Relaxed structures from a DFT study of a Si vacancy near the interface of pseudomorphic Ge on Si(001)

They can include metastable forms and reference structures, such as a clean host or a free molecule. Learned potentials proposed many of the starting structures, and made any amorphous part.

A periodic cell (Ge120Si119, charge -4), relaxed in r2SCAN:
239
Lattice="12.174 0 0 0 12.174 0 0 0 33.8162" pbc="T T T"
Ge 7.908 0.648 0.678
Ge 11.556 1.866 0.679
Ge 3.029 3.081 0.684
Ge 6.681 4.295 0.685
Ge 10.33 5.516 0.677
Ge 1.816 6.728 0.689
Ge 5.468 7.945 0.689
Ge 9.123 9.162 0.685
Ge 0.599 10.382 0.688
Ge 4.249 11.597 0.691
Ge 12.163 0.035 2.153
Ge 3.639 1.25 2.156
Ge 7.291 2.465 2.153
Ge 10.941 3.687 2.151
Ge 2.422 4.9 2.16
Ge 6.077 6.117 2.16
Ge 9.73 7.335 2.158
Ge 1.208 8.553 2.159
Ge 4.86 9.768 2.159
Ge 8.514 10.991 2.151
Ge 1.817 0.632 3.617
Ge 5.47 1.847 3.617
Ge 9.121 3.065 3.616
Ge 0.596 4.284 3.617
Ge 4.254 5.498 3.62
Ge 7.907 6.718 3.62
Ge 11.559 7.934 3.619
Ge 3.037 9.151 3.621
Ge 6.692 10.371 3.616
Ge 10.342 11.589 3.616
Ge 6.081 0.018 5.081
Ge 9.732 1.236 5.081
Ge 1.208 2.454 5.082
Ge 4.864 3.669 5.083
Ge 8.517 4.887 5.083
Ge 12.168 6.105 5.084
Ge 3.647 7.321 5.084
Ge 7.3 8.542 5.082
Ge 10.951 9.759 5.082
Ge 2.428 10.976 5.082
Ge 7.911 0.616 6.548
Ge 11.561 1.835 6.548
Ge 3.04 3.052 6.547
Ge 6.694 4.269 6.549
Ge 10.347 5.486 6.55
Ge 1.825 6.703 6.55
Ge 5.478 7.921 6.549
Ge 9.13 9.139 6.548
Ge 0.607 10.356 6.549
Ge 4.259 11.573 6.548
Ge 12.172 0.005 8.013
Ge 3.651 1.222 8.013
Ge 7.303 2.439 8.015
Ge 10.958 3.657 8.016
Ge 2.436 4.874 8.015
Ge 6.087 6.091 8.015
Ge 9.738 7.309 8.015
Ge 1.216 8.526 8.015
Ge 4.867 9.743 8.015
Ge 8.52 10.961 8.015
Ge 1.829 0.603 9.476
Ge 5.48 1.821 9.478
Ge 9.133 3.039 9.478
Ge 0.615 4.254 9.48
Ge 4.265 5.473 9.48
Ge 7.916 6.69 9.48
Ge 11.568 7.907 9.479
Ge 3.046 9.124 9.48
Ge 6.697 10.341 9.478
Ge 10.351 11.561 9.477
Ge 9.743 1.21 10.943
Ge 1.226 2.425 10.946
Ge 4.875 3.643 10.947
Ge 8.527 4.862 10.946
Ge 0.005 6.077 10.945
Ge 3.655 7.294 10.948
Ge 7.304 8.511 10.947
Ge 10.959 9.731 10.942
Ge 2.437 10.949 10.943
Ge 6.089 12.165 10.943
Ge 7.92 0.591 12.407
Ge 11.574 1.808 12.407
Ge 3.057 3.021 12.416
Ge 6.705 4.244 12.413
Ge 10.358 5.458 12.412
Ge 1.833 6.673 12.414
Ge 5.483 7.891 12.417
Ge 9.136 9.114 12.407
Ge 0.615 10.329 12.408
Ge 4.266 11.547 12.409
Ge 3.669 1.192 13.883
Ge 7.317 2.412 13.874
Ge 10.969 3.627 13.876
Ge 2.442 4.841 13.88
Ge 6.09 6.06 13.884
Ge 9.749 7.284 13.868
Ge 1.225 8.5 13.873
Ge 4.874 9.719 13.874
Ge 8.529 10.937 13.872
Ge 0.009 12.153 13.871
Ge 1.837 0.577 15.335
Ge 5.504 1.792 15.346
Ge 9.149 3.004 15.337
Ge 0.621 4.222 15.346
Ge 7.928 6.67 15.33
Ge 11.575 7.885 15.334
Ge 3.052 9.1 15.337
Ge 6.704 10.325 15.332
Ge 10.361 11.534 15.332
Ge 4.267 5.434 15.35
Ge 9.761 1.177 16.813
Ge 1.225 2.389 16.82
Ge 4.869 3.597 16.827
Ge 8.533 4.834 16.791
Ge 0.009 6.055 16.802
Ge 3.658 7.268 16.806
Ge 7.317 8.498 16.793
Ge 10.973 9.71 16.804
Ge 2.442 10.925 16.806
Ge 6.119 12.141 16.825
Si 7.96 0.553 18.244
Si 11.584 1.76 18.238
Si 3.044 2.968 18.247
Si 6.715 4.222 18.203
Si 10.355 5.438 18.202
Si 1.831 6.66 18.216
Si 5.494 7.884 18.197
Si 9.142 9.101 18.204
Si 0.624 10.308 18.221
Si 4.273 11.538 18.207
Si 6.098 6.051 19.547
Si 9.748 7.271 19.545
Si 4.884 9.712 19.544
Si 3.628 1.127 19.628
Si 7.325 2.396 19.564
Si 10.968 3.607 19.556
Si 2.437 4.819 19.564
Si 1.229 8.484 19.581
Si 8.599 10.901 19.623
Si 0.024 12.107 19.619
Si 5.487 1.8 20.914
Si 9.158 2.988 20.933
Si 0.615 4.192 20.929
Si 4.269 5.455 20.906
Si 7.921 6.669 20.908
Si 11.553 7.874 20.925
Si 3.071 9.123 20.922
Si 6.709 10.327 20.906
Si 10.45 11.423 21.05
Si 1.83 0.44 21.054
Si 3.63 7.277 22.249
Si 9.794 1.15 22.293
Si 1.224 2.358 22.291
Si 4.867 3.636 22.262
Si 8.541 4.84 22.268
Si 0.029 6.049 22.253
Si 7.295 8.502 22.263
Si 6.103 12.16 22.267
Si 11.155 9.595 22.489
Si 2.357 10.731 22.495
Si 7.932 0.592 23.621
Si 3.014 3.117 23.624
Si 6.692 4.268 23.614
Si 10.372 5.448 23.618
Si 1.722 6.986 23.599
Si 5.446 7.939 23.606
Si 9.137 9.095 23.593
Si 4.259 11.581 23.6
Si 11.627 1.662 23.683
Si 0.916 9.43 24.299
Si 2.37 5.041 24.895
Si 3.626 1.254 24.962
Si 7.305 2.436 24.964
Si 10.985 3.586 24.954
Si 6.066 6.112 24.956
Si 9.737 7.297 24.977
Si 4.86 9.782 24.983
Si 8.552 10.939 24.971
Si 0.103 11.889 24.98
Si 11.638 8.145 26.088
Si 2.846 9.28 26.094
Si 1.794 0.655 26.326
Si 5.458 1.863 26.311
Si 9.131 3.068 26.316
Si 0.601 4.345 26.289
Si 4.205 5.553 26.286
Si 7.894 6.719 26.313
Si 6.703 10.375 26.315
Si 10.369 11.601 26.329
Si 12.166 6.262 27.526
Si 3.55 7.452 27.533
Si 4.841 3.715 27.645
Si 6.079 0.034 27.67
Si 9.729 1.248 27.673
Si 1.211 2.511 27.65
Si 8.512 4.904 27.664
Si 7.288 8.551 27.673
Si 10.927 9.757 27.658
Si 2.444 11.003 27.653
Si 7.9 0.653 29.03
Si 11.561 1.885 29.012
Si 3.031 3.097 29.02
Si 6.673 4.308 29.012
Si 10.369 5.576 28.951
Si 1.799 6.771 28.958
Si 5.401 7.976 28.956
Si 9.114 9.166 29.032
Si 0.595 10.394 28.996
Si 4.249 11.607 29.03
Si 10.954 3.735 30.34
Si 2.414 4.944 30.346
Si 6.041 6.152 30.342
Si 12.166 0.045 30.368
Si 3.642 1.266 30.382
Si 7.283 2.483 30.381
Si 9.724 7.342 30.378
Si 1.201 8.571 30.363
Si 4.855 9.778 30.379
Si 8.505 10.995 30.387
Si 1.814 0.651 31.739
Si 5.464 1.871 31.75
Si 9.126 3.107 31.716
Si 0.6 4.317 31.723
Si 4.237 5.529 31.727
Si 7.881 6.739 31.72
Si 11.555 7.955 31.736
Si 3.025 9.17 31.738
Si 6.68 10.383 31.747
Si 10.34 11.611 31.736
Si 6.072 0.037 33.099
Si 9.73 1.271 33.079
Si 1.205 2.483 33.084
Si 4.85 3.7 33.091
Si 8.497 4.914 33.084
Si 12.162 6.129 33.094
Si 3.639 7.345 33.097
Si 7.293 8.556 33.097
Si 10.947 9.78 33.093
Si 2.422 10.995 33.096

A periodic cell (Ge120Si119, charge -4), relaxed in r2SCAN:
239
Lattice="12.174 0 0 0 12.174 0 0 0 33.8162" pbc="T T T"
Ge 7.927 0.581 0.687
Ge 11.579 1.795 0.688
Ge 3.053 3.01 0.681
Ge 6.7 4.228 0.681
Ge 10.359 5.453 0.694
Ge 1.835 6.668 0.691
Ge 5.485 7.887 0.687
Ge 9.14 9.106 0.691
Ge 0.619 10.322 0.692
Ge 4.277 11.535 0.681
Ge 3.663 1.189 2.155
Ge 7.314 2.41 2.156
Ge 10.966 3.625 2.159
Ge 2.442 4.839 2.155
Ge 6.09 6.058 2.154
Ge 9.745 7.281 2.162
Ge 1.223 8.496 2.162
Ge 4.875 9.714 2.16
Ge 8.528 10.933 2.163
Ge 0.009 12.148 2.163
Ge 1.835 0.594 3.621
Ge 5.485 1.812 3.619
Ge 9.136 3.03 3.62
Ge 0.614 4.245 3.62
Ge 4.263 5.462 3.619
Ge 7.913 6.679 3.619
Ge 11.568 7.9 3.624
Ge 3.047 9.117 3.622
Ge 6.699 10.333 3.622
Ge 10.352 11.552 3.623
Ge 9.742 1.206 5.086
Ge 1.222 2.421 5.085
Ge 4.873 3.639 5.084
Ge 8.524 4.857 5.084
Ge 0.003 6.073 5.085
Ge 3.654 7.29 5.084
Ge 7.305 8.507 5.085
Ge 10.958 9.727 5.087
Ge 2.438 10.943 5.087
Ge 6.089 12.162 5.085
Ge 10.348 5.477 6.55
Ge 7.913 0.607 6.551
Ge 11.566 1.824 6.551
Ge 3.045 3.041 6.55
Ge 6.697 4.259 6.551
Ge 1.826 6.694 6.551
Ge 5.477 7.91 6.551
Ge 9.129 9.128 6.551
Ge 0.608 10.346 6.553
Ge 4.261 11.563 6.552
Ge 12.17 0 8.018
Ge 3.648 1.217 8.018
Ge 7.302 2.434 8.018
Ge 10.954 3.652 8.016
Ge 2.433 4.869 8.016
Ge 6.086 6.087 8.018
Ge 9.738 7.305 8.017
Ge 1.215 8.522 8.018
Ge 4.867 9.738 8.018
Ge 8.519 10.956 8.018
Ge 1.818 0.621 9.481
Ge 5.472 1.836 9.481
Ge 9.125 3.054 9.481
Ge 0.603 4.272 9.479
Ge 4.256 5.488 9.479
Ge 7.909 6.709 9.482
Ge 11.56 7.925 9.482
Ge 3.037 9.143 9.482
Ge 6.69 10.359 9.482
Ge 10.341 11.577 9.482
Ge 6.078 0.012 10.948
Ge 9.729 1.23 10.95
Ge 1.205 2.448 10.947
Ge 4.861 3.664 10.945
Ge 8.515 4.883 10.946
Ge 12.167 6.099 10.946
Ge 3.646 7.316 10.944
Ge 10.95 9.754 10.949
Ge 2.425 10.971 10.949
Ge 7.3 8.537 10.95
Ge 7.9 0.631 12.416
Ge 11.551 1.852 12.417
Ge 3.031 3.066 12.409
Ge 6.686 4.283 12.409
Ge 10.339 5.501 12.412
Ge 1.818 6.719 12.411
Ge 5.469 7.934 12.41
Ge 9.124 9.157 12.418
Ge 0.598 10.375 12.417
Ge 4.248 11.59 12.414
Ge 12.163 0.031 13.884
Ge 3.637 1.246 13.878
Ge 7.289 2.46 13.878
Ge 10.939 3.679 13.884
Ge 2.423 4.892 13.874
Ge 6.077 6.109 13.874
Ge 9.732 7.327 13.878
Ge 1.207 8.546 13.874
Ge 4.856 9.761 13.871
Ge 8.516 10.987 13.886
Ge 1.813 0.651 15.348
Ge 5.458 1.87 15.34
Ge 9.106 3.081 15.346
Ge 0.596 4.296 15.338
Ge 4.246 5.513 15.335
Ge 7.902 6.722 15.336
Ge 11.555 7.948 15.339
Ge 3.03 9.163 15.337
Ge 6.679 10.377 15.332
Ge 10.338 11.614 15.354
Ge 6.071 0.037 16.791
Ge 9.735 1.276 16.83
Ge 1.207 2.484 16.822
Ge 4.843 3.695 16.817
Ge 8.487 4.903 16.825
Ge 12.161 6.122 16.809
Ge 3.631 7.336 16.807
Ge 7.286 8.549 16.797
Ge 10.947 9.778 16.808
Ge 2.42 10.991 16.805
Si 7.889 0.652 18.204
Si 11.563 1.907 18.249
Si 3.02 3.114 18.243
Si 6.648 4.32 18.244
Si 10.331 5.51 18.208
Si 1.807 6.74 18.224
Si 5.461 7.946 18.208
Si 9.111 9.164 18.198
Si 0.598 10.388 18.22
Si 4.25 11.609 18.205
Si 9.72 7.334 19.546
Si 4.855 9.775 19.549
Si 8.507 10.995 19.548
Si 12.169 0.054 19.567
Si 3.638 1.265 19.559
Si 7.28 2.475 19.567
Si 10.978 3.747 19.631
Si 2.407 4.94 19.623
Si 6.008 6.143 19.623
Si 1.202 8.563 19.584
Si 1.818 0.681 20.932
Si 5.448 1.885 20.937
Si 9.12 3.073 20.916
Si 7.896 6.72 20.908
Si 11.534 7.926 20.922
Si 3.051 9.172 20.929
Si 6.686 10.377 20.91
Si 10.336 11.593 20.906
Si 4.158 5.624 21.05
Si 0.601 4.435 21.059
Si 10.975 9.771 22.25
Si 6.065 0.031 22.27
Si 9.738 1.237 22.265
Si 1.208 2.515 22.294
Si 4.811 3.722 22.296
Si 8.5 4.886 22.269
Si 7.309 8.544 22.266
Si 2.402 10.998 22.257
Si 0.07 6.318 22.496
Si 3.448 7.448 22.492
Si 7.914 0.606 23.616
Si 11.592 1.757 23.626
Si 6.673 4.282 23.625
Si 10.345 5.466 23.603
Si 5.467 7.95 23.597
Si 9.16 9.11 23.607
Si 0.708 10.063 23.6
Si 4.235 11.599 23.621
Si 2.979 3.212 23.687
Si 1.518 7.614 24.3
Si 0.062 12.006 24.897
Si 3.623 1.286 24.957
Si 7.301 2.436 24.967
Si 10.98 3.619 24.963
Si 2.332 5.157 24.984
Si 6.055 6.108 24.975
Si 9.746 7.266 24.985
Si 4.869 9.749 24.981
Si 8.541 10.934 24.959
Si 11.763 7.767 26.095
Si 2.971 8.901 26.092
Si 1.834 0.527 26.291
Si 5.478 1.806 26.32
Si 9.15 3.011 26.314
Si 0.641 4.218 26.328
Si 4.241 5.446 26.334
Si 7.906 6.673 26.318
Si 6.714 10.329 26.315
Si 10.404 11.495 26.289
Si 11.059 9.594 27.534
Si 2.443 10.784 27.528
Si 9.768 1.157 27.648
Si 1.224 2.36 27.653
Si 4.88 3.624 27.677
Si 8.53 4.839 27.673
Si 12.166 6.042 27.656
Si 3.683 7.29 27.662
Si 7.32 8.496 27.676
Si 6.096 12.143 27.667
Si 7.936 0.566 29.015
Si 11.578 1.776 29.023
Si 3.048 2.988 29.015
Si 6.709 4.221 29.034
Si 10.361 5.441 29.032
Si 1.84 6.653 28.999
Si 5.497 7.882 29.036
Si 9.209 9.073 28.959
Si 0.636 10.277 28.96
Si 4.24 11.471 28.954
Si 3.654 1.138 30.343
Si 8.566 10.896 30.346
Si 0.02 12.103 30.348
Si 7.326 2.389 30.384
Si 10.966 3.607 30.384
Si 2.442 4.828 30.37
Si 6.103 6.052 30.391
Si 9.753 7.27 30.381
Si 1.233 8.476 30.365
Si 4.884 9.706 30.381
Si 1.835 0.558 31.726
Si 5.482 1.768 31.72
Si 0.621 4.224 31.742
Si 4.268 5.437 31.739
Si 7.929 6.666 31.75
Si 11.583 7.88 31.74
Si 3.054 9.094 31.738
Si 6.727 10.311 31.723
Si 10.371 11.521 31.73
Si 9.145 3.004 31.753
Si 9.758 1.173 33.094
Si 1.229 2.39 33.087
Si 4.878 3.602 33.082
Si 8.536 4.837 33.102
Si 0.011 6.052 33.098
Si 3.661 7.267 33.096
Si 7.315 8.492 33.099
Si 10.969 9.702 33.099
Si 2.446 10.918 33.097
Si 6.11 12.133 33.088

A periodic cell (Ge120Si119, charge -2), relaxed in r2SCAN:
239
Lattice="12.174 0 0 0 12.174 0 0 0 33.8162" pbc="T T T"
Ge 7.908 0.646 0.68
Ge 11.556 1.865 0.681
Ge 3.029 3.079 0.687
Ge 6.681 4.294 0.686
Ge 10.331 5.514 0.679
Ge 1.816 6.727 0.692
Ge 5.469 7.943 0.691
Ge 9.123 9.161 0.688
Ge 0.6 10.38 0.69
Ge 4.249 11.596 0.694
Ge 12.164 0.034 2.152
Ge 3.64 1.249 2.156
Ge 7.293 2.464 2.153
Ge 10.942 3.685 2.151
Ge 2.424 4.899 2.16
Ge 6.078 6.115 2.16
Ge 9.732 7.333 2.157
Ge 1.21 8.552 2.159
Ge 4.862 9.767 2.159
Ge 8.515 10.989 2.151
Ge 1.818 0.631 3.618
Ge 5.471 1.846 3.617
Ge 9.122 3.064 3.616
Ge 0.598 4.282 3.617
Ge 4.255 5.497 3.621
Ge 7.909 6.716 3.62
Ge 11.56 7.933 3.62
Ge 3.039 9.15 3.621
Ge 6.693 10.37 3.617
Ge 10.343 11.587 3.616
Ge 6.081 0.017 5.083
Ge 9.732 1.235 5.082
Ge 1.209 2.453 5.083
Ge 4.865 3.668 5.084
Ge 8.517 4.886 5.085
Ge 12.169 6.104 5.086
Ge 3.648 7.321 5.086
Ge 7.301 8.541 5.083
Ge 10.952 9.758 5.083
Ge 2.429 10.975 5.083
Ge 7.91 0.616 6.548
Ge 11.561 1.834 6.548
Ge 3.04 3.051 6.547
Ge 6.694 4.268 6.549
Ge 10.346 5.485 6.549
Ge 1.825 6.702 6.55
Ge 5.478 7.921 6.548
Ge 9.13 9.139 6.549
Ge 0.607 10.355 6.548
Ge 4.259 11.572 6.548
Ge 12.172 0.005 8.012
Ge 3.651 1.222 8.013
Ge 7.304 2.439 8.014
Ge 10.957 3.657 8.015
Ge 2.436 4.873 8.015
Ge 6.087 6.091 8.015
Ge 9.739 7.309 8.014
Ge 1.216 8.526 8.015
Ge 4.868 9.743 8.014
Ge 8.519 10.961 8.014
Ge 1.828 0.603 9.477
Ge 5.48 1.821 9.478
Ge 9.132 3.039 9.478
Ge 0.614 4.254 9.479
Ge 4.265 5.472 9.481
Ge 7.916 6.69 9.479
Ge 11.568 7.907 9.48
Ge 3.045 9.124 9.48
Ge 6.696 10.341 9.479
Ge 10.35 11.561 9.477
Ge 9.743 1.21 10.942
Ge 1.226 2.425 10.945
Ge 4.875 3.643 10.947
Ge 8.527 4.862 10.946
Ge 0.006 6.077 10.945
Ge 3.654 7.295 10.947
Ge 7.304 8.511 10.947
Ge 10.958 9.732 10.942
Ge 2.437 10.949 10.943
Ge 6.089 12.165 10.943
Ge 7.919 0.592 12.405
Ge 11.574 1.808 12.405
Ge 3.055 3.022 12.414
Ge 6.705 4.244 12.412
Ge 10.357 5.458 12.409
Ge 1.833 6.673 12.413
Ge 5.482 7.892 12.414
Ge 9.135 9.114 12.406
Ge 0.614 10.329 12.406
Ge 4.265 11.548 12.408
Ge 3.667 1.193 13.882
Ge 7.316 2.413 13.875
Ge 10.968 3.628 13.875
Ge 2.442 4.843 13.881
Ge 6.089 6.061 13.882
Ge 9.748 7.285 13.868
Ge 1.223 8.501 13.872
Ge 4.873 9.72 13.874
Ge 8.528 10.938 13.871
Ge 0.008 12.154 13.87
Ge 1.835 0.577 15.335
Ge 5.501 1.792 15.346
Ge 9.148 3.005 15.337
Ge 0.619 4.223 15.346
Ge 7.926 6.671 15.329
Ge 11.574 7.885 15.334
Ge 3.051 9.1 15.335
Ge 6.703 10.326 15.332
Ge 10.359 11.535 15.332
Ge 4.267 5.434 15.351
Ge 9.761 1.178 16.812
Ge 1.224 2.389 16.817
Ge 4.87 3.598 16.826
Ge 8.533 4.836 16.788
Ge 0.009 6.056 16.801
Ge 3.657 7.27 16.803
Ge 7.318 8.499 16.792
Ge 10.973 9.712 16.802
Ge 2.443 10.925 16.803
Ge 6.119 12.143 16.823
Si 7.96 0.553 18.243
Si 11.584 1.76 18.237
Si 3.043 2.968 18.244
Si 6.716 4.221 18.201
Si 10.355 5.439 18.201
Si 1.832 6.66 18.214
Si 5.493 7.884 18.194
Si 9.142 9.102 18.203
Si 0.624 10.308 18.219
Si 4.274 11.537 18.203
Si 6.098 6.053 19.546
Si 9.749 7.272 19.545
Si 4.885 9.713 19.543
Si 3.629 1.127 19.626
Si 7.326 2.398 19.564
Si 10.968 3.607 19.556
Si 2.437 4.82 19.564
Si 1.23 8.485 19.579
Si 8.6 10.903 19.623
Si 0.025 12.107 19.619
Si 5.486 1.8 20.913
Si 9.158 2.988 20.933
Si 0.614 4.192 20.928
Si 4.27 5.455 20.904
Si 7.92 6.67 20.907
Si 11.555 7.873 20.923
Si 3.072 9.122 20.919
Si 6.709 10.327 20.905
Si 10.452 11.423 21.05
Si 1.831 0.439 21.053
Si 3.631 7.278 22.246
Si 9.795 1.151 22.293
Si 1.224 2.358 22.29
Si 4.868 3.636 22.262
Si 8.541 4.841 22.267
Si 0.03 6.049 22.253
Si 7.297 8.503 22.263
Si 6.104 12.16 22.265
Si 11.157 9.594 22.489
Si 2.359 10.731 22.492
Si 7.932 0.592 23.622
Si 3.014 3.117 23.623
Si 6.693 4.267 23.613
Si 10.372 5.449 23.618
Si 1.723 6.987 23.596
Si 5.447 7.938 23.605
Si 9.137 9.096 23.595
Si 4.26 11.581 23.6
Si 11.628 1.661 23.684
Si 0.915 9.433 24.294
Si 2.371 5.042 24.896
Si 3.626 1.254 24.961
Si 7.305 2.437 24.965
Si 10.984 3.587 24.955
Si 6.067 6.112 24.956
Si 9.738 7.297 24.978
Si 4.861 9.781 24.982
Si 8.551 10.94 24.973
Si 0.102 11.89 24.983
Si 11.636 8.146 26.09
Si 2.843 9.283 26.091
Si 1.794 0.655 26.327
Si 5.457 1.863 26.311
Si 9.13 3.068 26.317
Si 0.6 4.346 26.289
Si 4.205 5.553 26.285
Si 7.894 6.718 26.313
Si 6.701 10.375 26.315
Si 10.367 11.601 26.332
Si 12.166 6.263 27.528
Si 3.547 7.453 27.531
Si 4.84 3.716 27.645
Si 6.078 0.034 27.671
Si 9.728 1.25 27.674
Si 1.21 2.512 27.65
Si 8.512 4.904 27.665
Si 7.288 8.552 27.674
Si 10.925 9.758 27.66
Si 2.443 11.004 27.655
Si 7.9 0.652 29.032
Si 11.561 1.884 29.014
Si 3.03 3.097 29.021
Si 6.672 4.307 29.013
Si 10.368 5.576 28.953
Si 1.799 6.771 28.96
Si 5.399 7.976 28.956
Si 9.112 9.166 29.035
Si 0.595 10.394 28.999
Si 4.249 11.606 29.031
Si 10.954 3.735 30.341
Si 2.414 4.944 30.347
Si 6.04 6.151 30.342
Si 12.166 0.045 30.369
Si 3.643 1.266 30.381
Si 7.282 2.483 30.382
Si 9.725 7.342 30.38
Si 1.201 8.571 30.365
Si 4.856 9.777 30.38
Si 8.506 10.995 30.389
Si 1.815 0.65 31.74
Si 9.126 3.106 31.716
Si 0.6 4.316 31.724
Si 4.237 5.528 31.728
Si 7.88 6.738 31.719
Si 11.555 7.955 31.737
Si 3.026 9.168 31.739
Si 6.68 10.382 31.748
Si 10.341 11.61 31.738
Si 5.464 1.87 31.751
Si 6.072 0.036 33.102
Si 9.73 1.271 33.082
Si 1.205 2.483 33.087
Si 4.85 3.7 33.095
Si 8.497 4.914 33.086
Si 12.163 6.129 33.097
Si 3.639 7.345 33.1
Si 7.294 8.555 33.099
Si 10.947 9.78 33.097
Si 2.424 10.995 33.098
